Calculations on rhombohedral YMoFe [R-3m] with r²SCAN yield a field gradient Vzz (Mo) of -5.25 ×10²¹ V/m², a field gradient's asymmetry (Mo) of 0.64, a quadrupole coupling size (Mo) of 2.79 MHz and a highest NQR line (Mo) of 0.784 MHz.

With r²SCAN, we obtain for tetragonal LaCo4Sn6 [I-42m] a sizes of spin moments (with spin-orbit coupling, Co) of 0.66 μB and a net spin moment (with spin-orbit coupling) of 2.22 μB per formula unit.